When HfTaB4 in P6/mmm is calculated with GGA-PBEsol, the elastic constant C33 is 480.4 GPa, the elastic constant C44 is 264.8 GPa, the Poisson's ratio (Hill average) is 0.180, the longitudinal speed of sound in a polycrystal is 7.153 km/s, the transverse speed of sound in a polycrystal is 4.468 km/s and the elastic Debye temperature is 695.4 K.
We ran HSE on WNi3Zn2 in P4/mmm and found that its elastic constant C33 is 229.1 GPa, its elastic constant C44 is 123.0 GPa, its Poisson's ratio (Hill average) is 0.290, its longitudinal speed of sound in a polycrystal is 5.235 km/s, its transverse speed of sound in a polycrystal is 2.846 km/s and its elastic Debye temperature is 410.8 K.
When MgScAu2 in P63/mmc is calculated with GGA-PBEsol, the elastic constant C33 is 208.1 GPa, the elastic constant C44 is 23.87 GPa, the Poisson's ratio (Hill average) is 0.343, the longitudinal speed of sound in a polycrystal is 3.915 km/s, the transverse speed of sound in a polycrystal is 1.913 km/s and the elastic Debye temperature is 240.2 K.
When YInSe3 in R3c is calculated with GGA-PBEsol, the elastic constant C33 is 74.91 GPa, the elastic constant C44 is 13.59 GPa, the Poisson's ratio (Hill average) is 0.386, the longitudinal speed of sound in a polycrystal is 3.884 km/s, the transverse speed of sound in a polycrystal is 1.673 km/s and the elastic Debye temperature is 187.9 K.
When ZrCr2SiC4 in P3m1 is calculated with HSE, the elastic constant C33 is 332.4 GPa, the elastic constant C44 is 8.27 GPa and the Poisson's ratio (Hill average) is 0.419.
We ran rev-vdW-DF2 on TiNbSe4 in P-3m1 and found that its elastic constant C33 is 45.63 GPa, its elastic constant C44 is 15.72 GPa and its Poisson's ratio (Hill average) is 0.227.
We ran GGA-PBEsol on Rb4TeHI in I4mm and found that its elastic constant C33 is 24.40 GPa, its elastic constant C44 is 5.49 GPa, its highest zone-centre vibration of the computed cell is 652.8 cm⁻¹, its Poisson's ratio (Hill average) is 0.275, its longitudinal speed of sound in a polycrystal is 2.431 km/s and its transverse speed of sound in a polycrystal is 1.354 km/s.
When BaScAl in P4/nmm is calculated with GGA-PBEsol, the elastic constant C33 is 42.60 GPa, the elastic constant C44 is 12.76 GPa, the Poisson's ratio (Hill average) is 0.283, the longitudinal speed of sound in a polycrystal is 3.715 km/s, the transverse speed of sound in a polycrystal is 2.043 km/s and the elastic Debye temperature is 214.6 K.
We ran GGA-PBEsol on CsPbBiCl6 in P312 and found that its elastic constant C33 is 9.76 GPa, its elastic constant C44 is 5.02 GPa, its Poisson's ratio (Hill average) is 0.363, its longitudinal speed of sound in a polycrystal is 2.062 km/s, its transverse speed of sound in a polycrystal is 0.955 km/s and its elastic Debye temperature is 95.08 K.
We ran GGA-PBEsol on Ag8TeF6 in R-3 and found that its elastic constant C33 is 135.1 GPa, its elastic constant C44 is 21.69 GPa, its Poisson's ratio (Hill average) is 0.397, its longitudinal speed of sound in a polycrystal is 3.046 km/s, its transverse speed of sound in a polycrystal is 1.259 km/s and its elastic Debye temperature is 170.3 K.
We ran GGA-PBEsol on MoRh5 in P-62m and found that its elastic constant C33 is 559.1 GPa, its elastic constant C44 is 109.2 GPa, its Drude plasma energy (mean over directions) is 5.295 eV, its Drude plasma energy (in the basal plane) is 4.677 eV, its Drude plasma energy (along c) is 6.354 eV and its resistivity times mean free path, ρλ (mean over directions) is 7.415 10⁻¹⁶ Ω m².
When Mg3ZrAg4 in P4/mmm is calculated with HSE, the elastic constant C33 is 89.66 GPa, the elastic constant C44 is 47.96 GPa, the Poisson's ratio (Hill average) is 0.328, the longitudinal speed of sound in a polycrystal is 4.147 km/s, the transverse speed of sound in a polycrystal is 2.100 km/s and the elastic Debye temperature is 262.6 K.